Calculated properties

Calculations on W thermal ALD on W(110) with W(CO)6 as the precursor and O3 as the co-reactant (doses: 10 Pa for 2 s then 100 Pa for 10 s, with 5 s purges) with a mean-field microkinetic model on rev-vdW-DF2 (worse than guessing on published processes) (remark: this model missed its lab check; the growth of metal is probably false, as such processes give oxides; the model has no sink for the precursor's carbon, so any that stays limits growth; saturation is unsure, as dense layers rebuild the surface; no growth of W, with solid W17O47 favoured; that may be false, as this functional puts deposition too far uphill) yield a net GPC (W, 100 °C) of 0.11 atoms/nm².